Computed values

When the V<sub>Br</sub>[0] defect (3-fold site) in monoclinic TaRbSBr<sub>4</sub> [No. 5] (vs. pure elements, 28 atoms/cell) is calculated with DFT-r2SCAN (remark: doubtful: it includes the strain energy of another functional's geometry), the E<sub>form</sub> is 2.76 eV.
When a (100) slab of tetragonal NiBaSi [No. 129] (10.0 Å thick layer) is calculated with DFT-r2SCAN, the work function is 2.69 eV.
When tetragonal AlZn<sub>2</sub>AgSe<sub>4</sub> [No. 121] is calculated with r2SCAN+D3(BJ)-ATM, the calculated max. energy gap near E<sub>F</sub> is 1.661 eV and the calculated HOMO-LUMO energy gap ΔE<sub>HL</sub> is 1.661 eV.
We ran DFT-PBEsol on the W<sub>Nb</sub> defect in cubic Nb<sub>4</sub>Sr<sub>3</sub>O<sub>12</sub> [No. 204] (site fraction 1/8) and found that its D(E) averaged from about 0.4 eV below to about 0.4 eV above E<sub>F</sub> is 0.195 states/eV per atom.
When P substituting for N (next to 6 Hf) in Hf3ZrCN2 [R3m] (1 in 8) is calculated with DFT-HSE06 (remark: doubtful: it includes the strain energy of another functional's geometry), the energy of substitution is 2.24 eV.
We ran MACE-MPA-0 (machine-learned potential) on the Hf<sub>Co</sub> defect in Heusler AlCo<sub>2</sub>Ti (site fraction 1/16) and found that its energy of substitution is 2.89 eV.
We ran r2SCAN-L on the Nb<sub>Ti</sub> defect in cubic Laves phase Cr<sub>2</sub>Ti (site fraction 1/8) (remark: doubtful: it includes the strain energy of another functional's geometry) and found that its energy of substitution is 0.01 eV.
When tetragonal Cu<sub>6</sub>LaSi<sub>2</sub> [No. 123] is calculated with HISS, the D(E) averaged from about 0.4 eV below to about 0.4 eV above E<sub>F</sub> is 0.287 states/eV per atom.
When rhombohedral Ni<sub>3</sub>Pd<sub>3</sub>Co [No. 160] is calculated with EAM (force field), the lowest zone-center optical phonon frequency (negative if imaginary) is 43.82 cm-1.
We ran r2SCAN+SOC on the V<sub>Hf</sub>[0] defect in rhombohedral HfSc<sub>4</sub>N<sub>4</sub> [No. 166] (periodic cell with 36 atoms) and found that its D(E) averaged from about 0.4 eV below to about 0.4 eV above E<sub>F</sub> is 0.297 states/eV per atom.
We ran DFT-PBEsol on the V<sub>Be</sub>[0] defect (next to 2 S and 2 Se) in monoclinic Zn<sub>3</sub>Be<sub>2</sub>SSe<sub>4</sub> [No. 8] (periodic cell with 30 atoms) (remark: doubtful) and found that its total magnetic moment per cell is 0.280 Bohr magnetons and its maximum site-projected spin moment is 0.050 Bohr magnetons.
We ran HSE06+D3 on a 2D slab of trigonal AgScP<sub>2</sub>Se<sub>6</sub> [No. 163] (number of layers: 4) (remark: doubtful: the cell may not be fully relaxed) and found that its thickness between the outermost atoms is 23.85 Å and its average interlayer distance d is 6.779 Å.
We ran DFT (LDA) on a (10-10) film of K2AlF6 (about 10 Å thick (on the ordered crystal's own axes), with Rb for the outermost K) and found that its D(E) averaged from about 0.2 eV below to about 0.2 eV above E<sub>F</sub> is 1.440 states/eV per atom.
We ran DFT-HSE06 on a (101) slab of tetragonal Bi<sub>4</sub>PdRh [No. 123] (3.9 Å thick layer) and found that its work function is 4.29 eV.
When hexagonal Ti<sub>3</sub>Se<sub>4</sub> [No. 176] is calculated with DFT-r2SCAN, the D(E) averaged from about 0.4 eV below to about 0.4 eV above E<sub>F</sub> is 0.599 states/eV per atom.
We ran mBEEF on the V<sub>Sb</sub>[0] defect (site 1 of 3) in triclinic Ga<sub>6</sub>InAs<sub>4</sub>Sb<sub>3</sub> [No. 1] (vs. pure elements, 28 atoms/cell) (remark: doubtful: it includes the strain energy of another functional's geometry) and found that its E<sub>form</sub> is 2.90 eV.
When the C<sub>i</sub>[0] defect in monoclinic Cu<sub>8</sub>AgNiPt<sub>2</sub> [No. 10] (periodic cell with 24 atoms) is calculated with mBEEF, the D(E) averaged from about 0.4 eV below to about 0.4 eV above E<sub>F</sub> is 0.317 states/eV per atom.
We ran DFT-HSE06 on the Ge<sub>P</sub> defect in orthorhombic AlPO<sub>4</sub> (aluminum orthophosphate) [No. 63] (site fraction 1/8) and found that its energy of substitution is 5.66 eV.
When cubic GaCuZr [No. 216] is calculated with rev-vdW-DF2, the D(E) averaged from about 0.4 eV below to about 0.4 eV above E<sub>F</sub> is 0.223 states/eV per atom.
We ran DFT-r2SCAN on the Te<sub>Br</sub> defect in orthorhombic CaNaClBr<sub>2</sub> [No. 63] (site fraction 1/12) and found that its total magnetic moment per cell is 1 Bohr magnetons and its maximum site-projected spin moment is 0.631 Bohr magnetons.
We ran r2SCAN+rVV10 on the Mo<sub>Al</sub> defect (next to 6 Al and 6 Co) in hexagonal Al<sub>5</sub>Co<sub>2</sub> [No. 194] (site fraction 1/20) and found that its energy of substitution is 1.71 eV.
When the H<sub>i</sub>[0] defect in monoclinic Pd<sub>2</sub>CsF<sub>5</sub> [No. 15] (vs. pure elements, 32 atoms/cell) is calculated with PET-MAD-S 1.6 (machine-learned potential), the E<sub>form</sub> is -0.87 eV.
We ran DFT-r2SCAN on S substituting for P in Mo5B2P [Fmmm] (1 in 4) and found that its unit cell dimension a is 8.414 Å, its b-axis lattice constant is 8.416 Å, its lattice constant c is 11.17 Å, its average distance from the dopant site to its 10 nearest neighbors is 2.595 Å and its ΔV/V (per-atom volumes) is -0.003 %.
When the V<sub>Ir</sub>[0] defect (next to 10 Ir and 2 Nb) in tetragonal Ir<sub>8</sub>Nb [No. 139] (periodic cell with 27 atoms) is calculated with DFT-r2SCAN, the D(E) averaged from about 0.4 eV below to about 0.4 eV above E<sub>F</sub> is 0.924 states/eV per atom.